Simulation summary

[SevenNet-0 (machine-learned potential)] In₃AlO₆ in No. 146: shear modulus (Hill average) = 64.18 GPa, Young's modulus (Hill average) = 169.9 GPa, elastic constant C11 = 278.1 GPa, elastic constant C12 = 141.5 GPa, elastic constant C13 = 103.8 GPa, elastic constant C33 = 212.4 GPa
[rigid-ion Morse (force field)] Ba2SrTi3O9 in Cmmm: shear modulus (Hill average) = 89.34 GPa, Young's modulus (Hill average) = 226.9 GPa, Poisson's ratio (Hill average) = 0.270, longitudinal speed of sound in a polycrystal = 7.040 km/s, transverse speed of sound in a polycrystal = 3.952 km/s, elastic Debye temperature = 563.0 K
[DFT-PBEsol] In₄PAs₃ in No. 25: shear modulus (Hill average) = 27.02 GPa, Young's modulus (Hill average) = 70.16 GPa, Poisson's ratio (Hill average) = 0.298, Vickers hardness (empirical estimate) = 4.080 GPa, longitudinal speed of sound in a polycrystal = 4.176 km/s, transverse speed of sound in a polycrystal = 2.239 km/s
[rigid-ion Morse (force field)] TiSiO4 in Pmc21: shear modulus (Hill average) = 30.09 GPa, Young's modulus (Hill average) = 63.27 GPa, Poisson's ratio (Hill average) = 0.051, longitudinal speed of sound in a polycrystal = 5.591 km/s, transverse speed of sound in a polycrystal = 3.845 km/s, elastic Debye temperature = 466.8 K
[EAM (force field)] Ti₂CoCu in No. 123: shear modulus (Hill average) = 32.28 GPa, Young's modulus (Hill average) = 88.91 GPa, elastic constant C11 = 131.2 GPa, elastic constant C12 = 113.8 GPa, elastic constant C13 = 118.5 GPa, elastic constant C33 = 124.0 GPa
[PET-OMat-S (machine-learned potential)] Rb₂LiInCl₆ in No. 123, on the lattice of Cs2LiInCl6: shear modulus (Hill average) = 4.81 GPa, Young's modulus (Hill average) = 12.64 GPa, elastic constant C11 = 40.71 GPa, elastic constant C12 = 8.07 GPa, elastic constant C13 = 5.69 GPa, elastic constant C33 = 8.84 GPa
[PET-OMat-S (machine-learned potential)] FeCoNi2B4 in Pmm2: shear modulus (Hill average) = 124.4 GPa, Young's modulus (Hill average) = 323.5 GPa, Poisson's ratio (Hill average) = 0.300, longitudinal speed of sound in a polycrystal = 7.771 km/s, transverse speed of sound in a polycrystal = 4.156 km/s, elastic Debye temperature = 692.9 K
[MACE-MPA-0 (machine-learned potential)] LiMg6InO8 in P4/mmm: shear modulus (Hill average) = 98.11 GPa, Young's modulus (Hill average) = 241.1 GPa, elastic constant C11 = 255.6 GPa, elastic constant C12 = 101.0 GPa, elastic constant C13 = 96.11 GPa, elastic constant C33 = 236.1 GPa
[MACE-MPA-0 (machine-learned potential)] BaPd₅ in No. 191, on the lattice of CaPd5: shear modulus (Hill average) = 48.27 GPa, Young's modulus (Hill average) = 127.5 GPa, elastic constant C11 = 172.7 GPa, elastic constant C12 = 89.49 GPa, elastic constant C13 = 83.29 GPa, elastic constant C33 = 212.7 GPa
[SevenNet-0+D3(BJ) (machine-learned potential)] ZrTiS₂Se₂ in No. 156: shear modulus (Hill average) = 19.98 GPa, Young's modulus (Hill average) = 52.30 GPa, elastic constant C11 = 114.6 GPa, elastic constant C12 = 38.06 GPa, elastic constant C13 = 22.63 GPa, elastic constant C33 = 51.27 GPa
[SevenNet-0 (machine-learned potential)] cubic BaTiO3 in Pm-3m, at 4 GPa, started as I4/mcm: shear modulus (Hill average) = 104.3 GPa, Young's modulus (Hill average) = 261.5 GPa, elastic constant C11 = 303.6 GPa, elastic constant C12 = 113.4 GPa, elastic constant C44 = 110.9 GPa, enthalpy relative to the Pm-3m structure = 0.00 meV/atom [lab value: BaTiO3 (cubic, Pm-3m) at ambient pressure: Young's modulus = 120 GPa (ceramic, above Tc), C11 = 214 GPa, C12 = 140 GPa, C44 = 108 GPa (single crystal, paraelectric phase); BaTiO3 (tetragonal, P4mm) at ambient pressure: shear modulus = 67 GPa (polycrystal, 293 K, isotropic average from single-crystal data)]
[PET-OMAD-S (machine-learned potential)] Al₃PAs₂ in No. 156: shear modulus (Hill average) = 37.45 GPa, Young's modulus (Hill average) = 95.76 GPa, elastic constant C11 = 130.2 GPa, elastic constant C12 = 47.58 GPa, elastic constant C13 = 38.58 GPa, elastic constant C33 = 138.3 GPa